First-principles data

Within PBE+D3(BJ), monoclinic S3SeSi2 in Cm, monoclinic is found to have a static εr of 6.
Within LDA, tetragonal GeSi3 in P-4m2, tetragonal is found to have a mean atomic volume of 20 Å³/atom.
orthorhombic Al3N2P in Cmc21, orthorhombic was studied in GGA-PBE, where its mean atomic volume equals 13 Å³/atom.
Within HSE06@PBE, a sheet of monoclinic Mo2S3Te in Cm, monoclinic (N = 2 layers) is found to have a calculated electronic band gap of 1.1 eV.